formula & space group & functional & electronic DOS in a window of about ±0.4 eV centered on the Fermi energy [states/eV per atom] & spin polarization near the Fermi level [%] & maximum spin magnetic moment on a single atom [μ_B] \\
\hline
Fe3PtPd2Ni2 & Cm & mBEEF & 0.642 & -57.83 & 3.265 \\